{"compound": "Ca2AcPaSe6", "space_group": "R3", "method": "r²SCAN+rVV10", "average QTAIM atomic volume of Ca [Å3]": 14.2, "average QTAIM atomic volume of Ac [Å3]": 26.7, "average QTAIM atomic volume of Pa [Å3]": 20.3, "average QTAIM atomic volume of Se [Å3]": 38.9}
{"compound": "FrMnAs", "space_group": "P4/nmm", "method": "r²SCAN+rVV10", "heat of formation [eV/atom]": -0.63}
{"compound": "CoNiAl2", "space_group": "P4/mmm", "method": "DFT (r2SCAN)", "interband ε2 at 3 eV": 11, "interband ε2 at 5 eV": 9.3}
{"compound": "BaCoAm2S5", "space_group": "I4/mcm", "method": "DFT (r2SCAN)", "plasma frequency [eV]": 0.58, "rms electron group velocity at EF [×10⁵ m/s]": 0.66, "ρλ [×10⁻¹⁶ Ω m²]": 105, "minimum plasma frequency [eV]": 0.53, "ωp,max [eV]": 0.67, "resistivity–mean free path product along the best axis [×10⁻¹⁶ Ω m²]": 78.8}
{"compound": "Ba2TiO3F", "space_group": "P4/nmm", "method": "r²SCAN+U", "Vzz at the Ti nucleus [×10²¹ V/m²]": -7.69, "Ti quadrupolar asymmetry parameter ηQ": 0.55, "Ti quadrupolar coupling magnitude [MHz]": 45.9, "highest ν_NQR(Ti) [MHz]": 9.54, "Vzz at the F nucleus [×10²¹ V/m²]": 0.65, "F quadrupolar asymmetry parameter ηQ": 0.28}
{"compound": "HoTe3", "space_group": "Cmcm", "method": "r²SCAN+rVV10", "smallest tellurium–tellurium separation d_min [Å]": 3.04, "nearest-neighbour bond length d(Ho–Te) [Å]": 3.16}
{"compound": "YScPdGa", "space_group": "Amm2", "method": "DFT (r2SCAN)", "heat of formation [eV/atom]": -0.77}
{"compound": "Mn2Ni9In", "space_group": "P4/mmm", "method": "DFT (r2SCAN)", "net magnetization [μ_B/atom]": 1.00}
{"compound": "ScAgZnGa", "space_group": "F-43m", "method": "DFT (r2SCAN)", "Re εr at 633 nm wavelength": -2.8, "imaginary dielectric function ε2(633 nm)": 19}
{"compound": "SrMg4AgIn2", "space_group": "R-3m", "method": "DFT (r2SCAN)", "Vzz at the In nucleus [×10²¹ V/m²]": 11.8, "In quadrupolar asymmetry parameter ηQ": 0.00, "In quadrupolar coupling magnitude [MHz]": 221, "highest ν_NQR(In) [MHz]": 36.8}
{"compound": "Zr3Cu2", "space_group": "P4/mmm", "method": "DFT (r2SCAN)", "spectral extent of optical hyperbolicity [eV]": 0.00, "mean ε2 over 800–2500 nm (interband only, no Drude term)": 46}
{"compound": "SrAcVO4", "space_group": "I4mm", "method": "r²SCAN+U", "calculated E_gap [eV]": 0.80}
{"compound": "Ca(IO3)2·H2O", "space_group": "P2_1/c", "method": "DFT (r2SCAN)", "electron effective mass at 9° from the c axis [m₀]": 2.6, "me*[010] [m₀]": 4.0, "electron mass in a direction 9° away from the perpendicular to the b–c plane [m₀]": 9.7}
{"compound": "Ta13W3", "space_group": "Amm2", "method": "DFT (r2SCAN)", "Re εr at 633 nm wavelength": -0.31, "imaginary dielectric function ε2(633 nm)": 12}
{"compound": "Pt2BiTe", "space_group": "P-6m2", "method": "DFT (r2SCAN)", "interband ε2 at 0.5 eV": 77, "interband ε2 at 0.75 eV": 128, "interband ε2 at 1 eV": 54, "interband ε2 at 1.25 eV": 36, "interband ε2 at 1.5 eV": 25, "interband ε2 at 2 eV": 17}
{"compound": "AsP", "space_group": "C2/m", "method": "r²SCAN+rVV10", "elastic constant C44 [GPa]": 44.4, "elastic constant C55 [GPa]": 27.9, "elastic constant C66 [GPa]": 24.8, "elastic constant C15 [GPa]": -19.7, "elastic constant C25 [GPa]": -7.0, "elastic constant C35 [GPa]": -39.3}
{"compound": "MgV4O8", "space_group": "Pm", "method": "r²SCAN+U", "distance to the convex hull [meV atom⁻¹]": 81, "calculated density [g/cm3]": 4.29}
{"compound": "La3CuCo2O9", "space_group": "P-3c1", "method": "r²SCAN+U", "bulk modulus B [GPa]": 171}
{"compound": "ZrCu2Si2", "space_group": "I4/mmm", "method": "DFT (r2SCAN)", "bulk modulus B [GPa]": 155}
{"compound": "BaRh2F12", "space_group": "P-1", "method": "r²SCAN+rVV10", "hole effective mass at 11° from the a axis [m₀]": 14, "effective hole mass along a direction 4 degrees from the crystallographic b axis [m₀]": 29}
{"compound": "Y6CrSi2S14", "space_group": "P1", "method": "DFT (r2SCAN)", "net magnetization [μ_B/atom]": 0.00}
{"compound": "PbThI6", "space_group": "P-31c", "method": "r²SCAN+rVV10", "density of states effective mass for electrons [m₀]": 2.1, "electron effective density of states (Nc) at 300 K [cm⁻³]": 7.8e+19, "spacing of the two lowest CBs [eV]": 0.11, "hole effective mass mh* [m₀]": 0.67, "m*_DOS,h [m₀]": 0.60, "NV (300 K) [cm⁻³]": 1.2e+19}
{"compound": "Ru6ZnGa5", "space_group": "Cmmm", "method": "DFT (r2SCAN)", "D(EF) [per eV per atom]": 0.79}
{"compound": "SnNb(PO4)2", "space_group": "C2/m", "method": "DFT (r2SCAN)", "average partial charge on tin by Bader partitioning [e]": 1.61, "average partial charge on niobium by Bader partitioning [e]": 2.62, "average partial charge on phosphorus by Bader partitioning [e]": 3.88, "average partial charge on oxygen by Bader partitioning [e]": -1.50}
{"compound": "NaCoHfS3", "space_group": "P2_1/m", "method": "DFT (r2SCAN)", "cohesive energy per atom with spin-orbit coupling (SOC) [eV/atom]": 4.78}
{"compound": "Sr2Ca3Mg4", "space_group": "P-3m1", "method": "DFT (r2SCAN)", "PDOS(EF) of strontium 4d orbitals per eV per atom of Sr": 1.26, "PDOS(EF) of calcium 3d orbitals per eV per atom of Ca": 0.81}
{"compound": "Rb3NaIr2O8", "space_group": "C2/m", "method": "hybrid DFT (HSE06)", "calculated E_gap [eV]": 1.88}
{"compound": "YZr6Sn4", "space_group": "R-3m", "method": "DFT (r2SCAN)", "heat of formation [eV/atom]": -0.57}
{"compound": "Nb5IrPt4", "space_group": "P4/mmm", "method": "DFT (r2SCAN)", "ρ × λ (worst axis) [×10⁻¹⁶ Ω m²]": 14.7}
{"compound": "C12H12N2O5S", "space_group": "P-1", "method": "r²SCAN with spin–orbit coupling", "SOC-corrected r2SCAN band gap [eV]": 1.86}
{"compound": "BaZnAs2", "space_group": "Cmcm", "method": "r²SCAN+rVV10", "CIELAB lightness": 65, "a* coordinate in CIELAB color space": -4, "yellowness (b*)": -6, "C* value in CIELAB color space": 7}
{"compound": "TlHoSiS4", "space_group": "P21/m", "method": "r²SCAN+rVV10", "average partial charge on thallium by Bader partitioning [e]": 0.71, "average partial charge on holmium by Bader partitioning [e]": 1.99, "average partial charge on silicon by Bader partitioning [e]": 2.71, "average partial charge on sulfur by Bader partitioning [e]": -1.35}